Calculated properties

formula, system, method, remark, "adsorption energy of the intact molecule, negative when bound [eV]"
(101)-oriented α-cristobalite SiO2 with surface Si–H species at an areal density of 4.9 nm⁻², "methoxo(methyl)bis(methylcyclopentadienyl)hafnium adsorbed, 1.63 nm² cell", rev-vdW-DF2//r2SCAN+rVV10, not checked against measurements, -0.56
clean Ru(0001) surface, "tricarbonyl(trimethylenemethane)ruthenium adsorbed on a full inhibitor layer of octylphosphonic acid (bound by OctPO3H2 → PC8H18O3* + ½ H2; 5.7 per nm²), 1.57 nm² cell", optB88-vdW//r2SCAN+rVV10, not checked against measurements, -0.47
clean W(110) surface, "trimethylaluminium adsorbed on a full inhibitor layer of aniline (bound by aniline → C6H6N* + ½ H2; 2.7 per nm²), less one molecule per cell,, 1.48 nm² cell", r2SCAN+rVV10, not checked against measurements, -2.08
amorphous HfO2 with 6.7 OH per nm², "tetrakis(dimethylamido)hafnium adsorbed on a full inhibitor layer of isopropanol (bound by iPrOH + OH* → C3H7O* + H2O; 5.0 per nm²), less one molecule per cell,, 1.19 nm² cell", rev-vdW-DF2//r2SCAN+rVV10, not checked against measurements; one patch of a glass that a learned potential made, -0.62
bare TiN(100), "ZrCl4 adsorbed on a full inhibitor layer of aniline (bound by aniline → C6H6N* + ½ H2; 4.5 per nm²), 1.78 nm² cell", rev-vdW-DF2//r2SCAN+rVV10, not checked against measurements, -0.28